Crystal	Space group	Method	μ_0M [T]
Na2VSiO4(CO3)	P21/m	r2SCAN+U	0.076
TlAgIrF6	C2	r2SCAN	0.070